Simulation summary

compound & symmetry & case & method & remark & result \\
\hline
Si5O(PO4)6 & R-3 & O vacancy, site 18f at 0.06 0.21 0.96 & HSE06 & - & transition level above valence band (+2/0) 2.75 eV; transition level below conduction band (+2/0) 5.10 eV; transition level above valence band (0/-1) 7.18 eV; transition level below conduction band (0/-1) 0.66 eV; transition level above valence band (-1/-2) 7.59 eV; transition level below conduction band (-1/-2) 0.25 eV \\
VOBrCl & C2 & - & r2SCAN+U+rVV10 & - & exfoliation energy 14.9 meV/Å²; exfoliation energy 49 meV/atom; layer ionisation energy 7.36 eV; layer electron affinity 5.45 eV \\
Be$_2$Si$_2$As$_3$P & C2 & (1 1 0) surface, a half layer of As termination above Be, from the bulk band edges & r²SCAN & - & electron affinity 3.74 eV \\
K$_3$Cd$_2$SbO$_6$ & C2/m & nitrogen substitutional on oxygen (NO), Wyckoff 4i, at 0.27 0 0.69 in direct coordinates & r2SCAN with HSE06 band edges & - & transition level above valence band (+1/0) 1.16 eV; transition level below conduction band (+1/0) 2.17 eV; transition level above valence band (0/-1) 2.10 eV; transition level below conduction band (0/-1) 1.22 eV \\
AgBO$_2$ & Cc & nitrogen substitutional on oxygen (NO), Wyckoff position 4a (0.08, 0.04, 0.29) & r2SCAN with HSE06 band edges & further charges may be stable & zero phonon line (electron capture at charge 0) 1.54 eV; relaxation energy (electron capture at charge 0) 0.61 eV; mean phonon energy (electron capture at charge 0) 78 meV; classical barrier to nonradiative capture (electron capture at charge 0) 0.36 eV; emission peak if radiative (electron capture at charge 0) 0.93 eV; emission width at 300 K (electron capture at charge 0) 0.54 eV \\
A15 Cr$_3$Ge & - & (2 1 1) surface, Cr termination above CrGe & r²SCAN & - & outer atoms move out from slab middle (Cr) 0.02 Å \\
hafnon (HfSiO$_4$) & - & tungsten substitutional on silicon (WSi) & HSE06 & - & zero phonon line (electron capture at charge +2) 3.99 eV; relaxation energy (electron capture at charge +2) 1.37 eV; mean phonon energy (electron capture at charge +2) 92 meV; lower bound on the Huang Rhys factor (electron capture at charge +2) 14.9; classical barrier to nonradiative capture (electron capture at charge +2) 1.26 eV; emission peak if radiative (electron capture at charge +2) 2.62 eV \\
Mn2Au5 & C2/m & (112) surface, ending in Mn2Au5 over Mn2Au5 & r²SCAN & - & moment within spheres of topmost atoms (Mn) 4.41 μB \\
CdSb$_2$ & I4$_1$22 & (1 1 0) surface, a half layer of Cd termination above 2 Sb, from the bulk band edges & HSE06 & - & ionization energy 4.78 eV \\
breyite (CaSiO3) & P-1 & Cl on O's site, site 2i at 0.41 0.38 0.41 & r2SCAN with HSE06 band edges & - & emission width at 300 K (hole capture at charge -1) 0.82 eV \\
Ba$_2$Pt & R$\bar{3}$m & - & r2SCAN+rVV10 & - & exfoliation energy 32.3 meV/Å²; exfoliation energy 193 meV/atom; layer states at Fermi level 1.20 per eV per atom; layer work function 2.47 eV; layer thickness between outermost nuclei 3.28 Å \\
BaSrNb5O9 & P4/mmm & random alloy & r²SCAN & - & mixing energy 0.8 meV/atom; interaction parameter 0.027 eV per shared site; density 6.57 g/cm³; volume above Vegard's law 0.0 % \\